formula & system & functional & remark & Gibbs energy rise at 25 °C (between the two points that set ωB97M-V's barrier) [kJ/mol] \\
\hline
HF-assisted SiF$_3$-N(SiH$_3$)$_2$ + H2O reaction (aqueous Si–N cleavage, silicon nitride cluster model) & 3 added explicit waters, c(etchant) = 1 mol/L, along the associative path & B3LYP-D4/C-PCM & this method missed its lab check; a structure keeps a stray imaginary mode; ωB97M-V's Si-N barriers are far below those from measured etch rates & 64.1 \\
the aqueous cleavage of the Si-O bond of Si(OH)3-OSi(OH)3 (a cluster model of SiO2) by H2O2 (keeping its O-O bond) & 3 further explicit waters, etchant at 1 mol/L, associative path & B3LYP-D4/C-PCM & this method missed its lab check & 77.2 \\
aqueous reaction Si(OH)$_3$-NHSiH$_3$ + HF + H$_3$O⁺ (Si–N cleavage, silicon nitride cluster model) & 3 more waters included explicitly, 1 mol dm⁻³ etchant with its components already associated, proceeds associatively & B3LYP-D4/C-PCM & this method missed its lab check; ωB97M-V's Si-N barriers are far below those from measured etch rates & 30.6 \\
aqueous cleavage of the Si-H bond of Si-H on the dimer of a nine-atom cage cut from Si(100) and capped with H (a cluster model of silicon) by OH⁻ & 3 added explicit waters, c(etchant) = 1 mol/L, along the associative path & B3LYP-D4/C-PCM & this method missed its lab check & 95.0 \\
the aqueous cleavage of the B-O bond of [B(OH)F2-OSiH3]⁻ (a cluster model of borosilicate glass) by water & 3 further explicit waters, in pure water, dissociative path & B3LYP-D4/C-PCM & this method missed its lab check; rough, as its top isn't a saddle & 97.9 \\
Si–C acid hydrolysis by H$_3$O⁺(aq) in SiC or SiCO modeled as a Si(CH$_2$SiH$_3$)$_2$F-CH$_2$SiH$_3$ cluster & reactants plus 3 explicit H2O, etchant conc. 1 M, direct non-adduct route & B3LYP-D4/C-PCM & this method missed its lab check; probably too high, as the hydronium must stay beside the bond & 175.5 \\
Si(OH)$_3$-N(SiH$_3$)$_2$ + H$_2$SO$_4$ reaction in water (Si–N bond breaking, silicon nitride cluster model) & 3 more waters included explicitly, 1 mol dm⁻³ etchant with its components already associated, proceeds associatively & B3LYP-D4/C-PCM & this method missed its lab check; ωB97M-V's Si-N barriers are far below those from measured etch rates & 44.9 \\
the aqueous cleavage of the Si-O bond of SiF3-OSiH3 (a cluster model of SiO2) by H3PO4 with H3O⁺ & 3 further explicit waters, etchant at 1 mol/L, its parts already together, associative path & B3LYP-D4/C-PCM & this method missed its lab check; rough, as its top isn't a saddle & 45.9 \\
the aqueous cleavage of the Ga-As bond of Ga(OH)2(H2O)-AsH2 (a cluster model of GaAs) by water & 3 further explicit waters, in pure water, hydrolysis & B3LYP-D4/C-PCM & this method missed its lab check; rough, as its top isn't a saddle; the metal has fewer neighbors than in many solids, so may react far more easily than its film; the metal may hold too few waters; ωB97M-V's barriers on metals are below measured ones & 86.8 \\
aqueous-phase Si-N cleavage by HF + AcOH in Si(OH)$_3$-NHSiH$_3$ (SiN cluster model) & 3 more waters included explicitly, 1 mol dm⁻³ etchant with its components already associated, proceeds associatively & B3LYP-D4/C-PCM & this method missed its lab check; ωB97M-V's Si-N barriers are far below those from measured etch rates & 31.1 \\
Si–H bond cleavage in the silicon cluster model SiH(SiH$_3$)$_2$-H by OH⁻ in aqueous solution & 6 added explicit waters, c(etchant) = 1 mol/L, along the associative path & B3LYP-D4/C-PCM & this method missed its lab check & 81.5 \\
H$_3$O⁺-assisted cleavage of the In–O bond by HF in water for the In(OH)$_2$(H$_2$O)-OIn(OH)$_2$(H$_2$O) cluster model of In$_2$O$_3$ & 3 extra explicit H2O, [preassociated etchant] = 1 M, via initial coordination of the entering group to the metal & B3LYP-D4/C-PCM & this method missed its lab check; the metal has fewer neighbors than in many solids, so may react far more easily than its film; the metal may hold too few waters; ωB97M-V's barriers on metals are below measured ones; forms with a further bridge, which can be much lower, were left out & 43.5 \\
breaking of the Si-O bond in a cluster model of SiO$_2$, Si(OSiH$_3$)F$_2$-OSiH$_3$, on reaction with HF in the aqueous phase & 2 added explicit waters, c(etchant) = 1 mol/L, along the associative path & B3LYP-D4/C-PCM & this method missed its lab check; rough, as its top isn't a saddle & 60.2 \\
Si–C bond cleavage by HF in the low-k organosilicate cluster model Si(OSiH$_3$)$_3$-CH$_3$ in aqueous solution & reactants plus 3 explicit H2O, etchant conc. 1 M, direct non-adduct route & B3LYP-D4/C-PCM & this method missed its lab check & 195.6 \\
silicon–carbon bond rupture by OH⁻ together with N(CH$_3$)$_4$⁺ in water for the Si(OSiH$_3$)$_3$–CH$_3$ cluster representing a low-k organosilicate & 3 more waters included explicitly, 1 mol dm⁻³ etchant with its components already associated, proceeds associatively & B3LYP-D4/C-PCM & this method missed its lab check & 149.1 \\
the aqueous cleavage of the Si-Si bond of SiH(OSiH3)2-SiH3 (a cluster model of silicon's native oxide) by HF & 3 further explicit waters, etchant at 1 mol/L, associative path & B3LYP-D4/C-PCM & this method missed its lab check & 112.0 \\
breaking of the Ga-N bond in a cluster model of GaN, Ga(OH)$_2$(H$_2$O)-NHGa(OH)$_2$(H$_2$O), on reaction with HF in the aqueous phase & 3 extra explicit H2O, [etchant] = 1 M, incoming ligand coordinates to the metal first & B3LYP-D4/C-PCM & this method missed its lab check; the metal has fewer neighbors than in many solids, so may react far more easily than its film; the metal may hold too few waters; ωB97M-V's barriers on metals are below measured ones; forms with a further bridge, which can be much lower, were left out & 48.5 \\
the aqueous cleavage of the Si-Si bond of Si(SiH3)(OH)2-SiH3 (a cluster model of silicon) by NH3 & 3 further explicit waters, etchant at 1 mol/L, associative path & B3LYP-D4/C-PCM & this method missed its lab check & 99.4 \\
aqueous cleavage of the Si-O bond of Si(OPO(OH)2)(OSiH3)2-OSiH3 (a cluster model of SiO2) by H3PO4 & 3 added explicit waters, c(etchant) = 1 mol/L, along the associative path & B3LYP-D4/C-PCM & this method missed its lab check & 45.3 \\
aqueous etch step in which HF and H$_3$O⁺ together break the Si-O bond of the Zr-silicate cluster Si(OH)$_3$-OZr(OH)$_3$ & 3 more waters included explicitly, 1 mol dm⁻³ etchant with its components already associated, proceeds associatively & B3LYP-D4/C-PCM & this method missed its lab check; the metal has fewer neighbors than in many solids, so may react far more easily than its film; the metal may hold too few waters; forms with a further bridge, which can be much lower, were left out & 65.5 \\
aqueous oxidation of the Si-Si bond of SiF-Si at a corner of a ten-atom cage cut from silicon and capped with H, as on a (111) face (a cluster model of silicon) by HO2⁻ & with 3 extra water molecules treated explicitly, 1 mol L⁻¹ etchant, oxidation via a multistep mechanism & B3LYP-D4/C-PCM & this method missed its lab check & 56.2 \\
Si(SiH$_3$)$_2$(OH)-SiH$_3$ + HO$_2$⁻ reaction in water (Si–Si bond oxidation, silicon cluster model) & with 4 extra water molecules treated explicitly, 1 mol L⁻¹ etchant, oxidation via a multistep mechanism & B3LYP-D4/C-PCM & this method missed its lab check & 44.0 \\
aqueous cleavage of the Si-O bond of Si(CH2Cl)(OH)2-OSiH3 (a cluster model of a low-k film or a silane's monolayer) by OH⁻ & 3 added explicit waters, c(etchant) = 1 mol/L, along the associative path & B3LYP-D4/C-PCM & this method missed its lab check & 67.2 \\
aqueous cleavage of the Ge-Ge bond of Ge(GeH3)(OH)2-GeH3 (a cluster model of germanium) by HF with acetic acid & 3 more waters included explicitly, 1 mol dm⁻³ etchant with its components already associated, proceeds associatively & B3LYP-D4/C-PCM & this method missed its lab check; ωB97M-V's barriers for Ge and SiGe are far above those from measured etch rates & 135.3 \\
Si–O bond cleavage in Si(OH)$_2$F-OSiH$_3$ (a cluster model of SiO$_2$) by OH⁻ in aqueous solution & 3 added explicit waters, c(etchant) = 1 mol/L, along the associative path & B3LYP-D4/C-PCM & this method missed its lab check & 66.7 \\
Si–Si bond oxidation by H$_2$O$_2$ in the presence of HF in water (Si(OH)$_3$-SiH$_3$ cluster model of Si) & +3 explicit H2O, [preassociated etchant] = 1 M, stepwise oxidation & B3LYP-D4/C-PCM & this method missed its lab check & 76.7 \\
the aqueous cleavage of the Si-O bond of SiF2-O in the ring SiF2O(SiH2O)2 (a cluster model of strained SiO2) by F⁻ & 3 further explicit waters, etchant at 1 mol/L, associative path & B3LYP-D4/C-PCM & this method missed its lab check & 27.8 \\
oxidation of the Ge–Si bond in the SiGe cluster model GeH$_2$(SiH$_3$)-SiH$_3$ by HOCl in aqueous solution & microsolvated by 3 additional waters, 1 mol/L etchant, concerted oxidation & B3LYP-D4/C-PCM & this method missed its lab check; ωB97M-V's barriers for Ge and SiGe are far above those from measured etch rates & 91.3 \\
breaking of the In-N bond in a cluster model of InN, InCl$_2$(H$_2$O)-NH$_2$, on reaction with HBr in the aqueous phase & 3 extra explicit H2O, [preassociated etchant] = 1 M, via initial coordination of the entering group to the metal & B3LYP-D4/C-PCM & this method missed its lab check; the metal has fewer neighbors than in many solids, so may react far more easily than its film; the metal may hold too few waters; ωB97M-V's barriers on metals are below measured ones & 52.6 \\
aqueous-phase reaction of HF$_2$⁻ with the hydrogen-terminated Si9 cluster of Si(100) that cleaves the SiH-Si bond under the surface dimer & reactants plus 3 explicit H2O, etchant conc. 1 M, direct non-adduct route & B3LYP-D4/C-PCM & this method missed its lab check; a lower path may exist & 133.0 \\
aqueous oxidation of the Si-Si bond of Si(AsH2)(SiH3)(OH)-SiH3 (a cluster model of silicon with arsenic) by H2O2 & with 3 extra water molecules treated explicitly, 1 mol L⁻¹ etchant, oxidation via a multistep mechanism & B3LYP-D4/C-PCM & this method missed its lab check & 104.0 \\
breaking of the In-As bond in a cluster model of InAs, In(OH)$_2$(H$_2$O)-AsH$_2$, on reaction with HBr in the aqueous phase & 3 extra explicit H2O, [preassociated etchant] = 1 M, via initial coordination of the entering group to the metal & B3LYP-D4/C-PCM & this method missed its lab check; the metal has fewer neighbors than in many solids, so may react far more easily than its film; the metal may hold too few waters; ωB97M-V's barriers on metals are below measured ones & 99.7 \\